{"formula": "one added water molecule (whole or as two hydroxyls) in amorphous In-Ga oxide (In:Ga = 1:2)", "case": "at a site beside a void where it rests at charge 0 as two hydroxyls, with O bonded to Ga at 1.97 Å, In at 2.20 Å, In at 2.64 Å, and O bonded to Ga at 1.90 Å, Ga at 1.97 Å, Fermi level at the conduction band minimum, against water vapour", "xc": "HSE06 (relaxed in HSE06)", "remark": "a learned potential made the glass; not checked against measurements, and a related check on crystals missed; without dispersion; one site in one model", "formation energy (charge 0) [eV]": -0.79}
{"formula": "amorphous multicomponent oxide with In, Ga and Zn cations in a mole ratio of 4:1:1", "case": "O atom (bonded to 2 In and 1 Ga; 2.40 Å from the defect) at an O vacancy holding two H (charge +2; as one H on metal and a hydroxyl; the missing O was bonded to 2 In, 1 Ga and 1 Zn; nearest metals In at 1.6 Å, Ga at 2.4 Å, In at 2.5 Å, Zn at 2.8 Å and In at 3.7 Å)", "xc": "LAK on r²SCAN geometries", "remark": "such values missed their lab check; a learned potential made the glass", "quadrupole coupling C_Q of ¹⁷O [MHz]": 5.62}
{"formula": "cubic BAs", "case": "Sn_B center, q = +1, n_def = 1 × 10²⁰ cm⁻³, no scattering by free carriers", "xc": "PBEsol (partly with r²SCAN force constants) + T-matrix and Boltzmann transport", "remark": "the same calculation in r2SCAN missed its lab check on dopants that give free carriers; from a small supercell, whose images affect the defect strongly", "lattice thermal conductivity at 200 K [W/(m K)]": 180, "lattice thermal conductivity at 400 K [W/(m K)]": 122, "lattice thermal conductivity at 600 K [W/(m K)]": 97.5}
{"formula": "α-Al2O3", "sg": "R-3c", "case": "Ge on Al's site next to a vacancy of Al, charge 0, spin 1, about C1 symmetry, nucleus: Al with 6 O at 1.79 to 2.04 Å, 1.94 Å from the atom with the most spin, mean of 2 alike", "xc": "r²SCAN on HSE06 geometries", "remark": "the ground state is unsure; the isotropic part lacks core polarization", "isotropic ²⁷Al hyperfine coupling a [MHz]": -7.46, "axial ²⁷Al hyperfine coupling b (A∥ = a + 2b) [MHz]": 0.56}
{"formula": "Ti substituting for Al at the Σ5 (210)[001] symmetric tilt grain boundary in L1_2-Al3Sc", "case": "Al substitutional site, 1.3 Å off the boundary plane, 1 solute/1.12 nm²", "xc": "r2SCAN meta-GGA", "remark": "not checked against measurements", "segregation energy from a substitutional site in bulk Al3Sc (negative if bound) [eV]": 0.26}
{"formula": "(101) surface of α-cristobalite SiO2 with a single-silanol density of 4.9 nm⁻²", "case": "C atom (in C4H9AlO; bonded to 3 H and C; one of 2 alike) of the adsorbed product of the step O-AlMe(OiPr)* + H → O-Al(OiPr)(CH2)* + H2 (earlier: AlMe2(OiPr) monomer binds at O-H and loses Me as CH4), areal coverage of 0.61 per square nanometer", "xc": "r²SCAN ΔSCF on r²SCAN+rVV10 geometries", "remark": "its lab check passed, but had no case like this; the product may have lower forms", "core-level C 1s binding energy (from the vacuum level of the adsorbate-free surface, calibrated to one measured line) [eV]": 289.89}
{"formula": "reaction MoOCl4* + Si* → MoOCl3* + SiCl* on Si-terminated tetragonal MoSi2(112) precovered with 16.9 Si per nm²", "case": "1.24 nm² surface supercell", "xc": "harmonic transition-state theory on rev-vdW-DF2", "remark": "this method missed its lab check on clean surfaces' barriers; the surface itself rearranges; the layer rearranges into a lower form than its reference; the layer has a lower arrangement that the search missed; the barrier may be too high, as the path starts above the reactants' lowest state; the barrier may be too low, as DFT didn't follow the whole path; DFT didn't follow the whole path; may be too fast, as any rise to the separated fragments isn't counted", "log10 of the forward rate constant in s⁻¹ (200 °C, per site at unit coverages)": 0.6, "log10 of the forward rate constant in s⁻¹ (300 °C, per site at unit coverages)": 2.8, "log10 of the forward rate constant in s⁻¹ (400 °C, per site at unit coverages)": 4.3}
{"formula": "SiHCH3 on the Si-terminated (111) surface of CoSi2", "xc": "rev-vdW-DF2", "shortest bond from adsorbate Si to surface Co [Å]": 2.29, "shortest bond from adsorbate Si to surface Si [Å]": 2.40, "C-H bond length within the adsorbate [Å]": 1.10, "C-Si bond length within the adsorbate [Å]": 1.88, "Si-H bond length within the adsorbate [Å]": 1.50}